Simulation summary

orthorhombic Rb2AuTaS4 in Fddd, #70, Au-197 Moessbauer spectrometry by r²SCAN+rVV10 -> quadrupole splitting (Au) -1.65 mm/s, field gradient Vzz (Au) -15.4 ×10²¹ V/m², field gradient's asymmetry (Au) 0.21
tetragonal CsAuBr2F in I4/mmm, #139 by r²SCAN+rVV10 shifted to the HSE06 gap -> refractive index at 589 nm 1.13
monoclinic CaAl2SiO6 in Cc, #9, missing Ca atom (v_Ca) by HSE06 (remark: further charges may be stable) -> transition level above valence band (+2/+1) 0.46 eV, transition level above valence band (+1/-1) 0.78 eV
zinc-blende AlN by r²SCAN (remark: signs depend on the cell's orientation) -> electrons' part of the Pockels coefficient (r41) 0.01 pm/V